Formula & Symmetry & Theory & Remark & Result \\
\hline
La2Ni3PtGe4 & P-4m2 & DFT (r2SCAN) & metallic, and in good metals electrons carry most of the heat & K/μ 2.27; longitudinal sound velocity vL 4.73 km s⁻¹; transverse elastic wave velocity vt 2.49 km s⁻¹; average elastic wave velocity vm 2.78 km s⁻¹; θ_Debye 318 K; theoretical minimum κL 0.80 W/mK \\
Au3GaSn & P2_1/m & DFT (r2SCAN) & - & number of electrons in occupied 5d states per Au atom 9.6; occupied Au 5d band center relative to the Fermi level -4.82 eV; number of electrons in occupied 4s states per Ga atom 1.4; occupied Ga 4s band center relative to the Fermi level -6.54 eV; number of electrons in occupied 4p states per Ga atom 2.3; occupied Ga 4p band center relative to the Fermi level -3.95 eV \\
CaPb2As2O6 & C2/m & DFT (r2SCAN) & - & formation energy relative to the convex hull 30 meV per atom; E_coh 4.47 eV per atom; mass per unit volume 6.50 g/cm^3; DFT+SOC formation energy -1.646 eV per atom \\
Tb4FeGa6Ge6 & Im-3m & DFT (r2SCAN) & - & mean atoms-in-molecules (AIM) charge on Tb 1.47 e; mean atoms-in-molecules (AIM) charge on Fe 0.15 e; mean atoms-in-molecules (AIM) charge on Ga -0.28 e; mean atoms-in-molecules (AIM) charge on Ge -0.72 e \\
Zr4FePd & P4/mcc & r²SCAN+SOC & - & magnetic anisotropy energy density 0.15 MJ/m³; MAE 0.11 meV per magnetic atom \\
TaVSi & P-62m & DFT (r2SCAN) & - & imaginary part of the interband dielectric function at 0.5 eV 51; imaginary part of the interband dielectric function at 0.75 eV 34; imaginary part of the interband dielectric function at 1 eV 31; imaginary part of the interband dielectric function at 1.25 eV 28; imaginary part of the interband dielectric function at 1.5 eV 29; imaginary part of the interband dielectric function at 2 eV 33 \\
Yb2RhIrO6 & C2/m & DFT (r2SCAN) & - & calculated energy gap for the semiconducting spin direction 1.39 eV \\
Ca2FeMoO6 & C2/m & r²SCAN+U & - & hole effective mass along [010] 1.4 m0 \\
FeCoRhPt & I-4m2 & DFT (r2SCAN) & - & spectral width of the indefinite-permittivity range 0.00 eV; average interband ε₂ between 800 and 2500 nm 34 \\
Nb6PtAu & Pm-3 & DFT (r2SCAN) & - & plasma frequency 3.31 eV; √⟨v_F²⟩ 2.33 ×10⁵ m/s; ρλ 11.8 ×10⁻¹⁶ Ω m² \\
Mg2Hf2Zr & I4/mmm & DFT (r2SCAN) & - & absorption cross section per particle volume (C_abs/V) for a small sphere immersed in water, 400 to 700 nm 15 μm²/μm³; absorption cross section per particle volume (C_abs/V) for a small sphere immersed in water, 700 to 1350 nm 3.9 μm²/μm³ \\
CaFe2Ga2C & P4/mmm & DFT (r2SCAN) & - & paramagnetic Curie–Weiss temperature -263 K \\